DFT-r2SCAN gives the fcc Cu(111) / L12 Ni3Si(111) junction (bottom-up, matched 4:1 in-plane cells, ≤ 1.6% lattice strain, aligned close-packed directions) (remark: an idealized interface) a Bader charge per area on the lower Cu (positive = electron loss) of 0.1 e/nm² and a net charge per unit area of the upper Ni3Si from Bader analysis of -0.1 e/nm².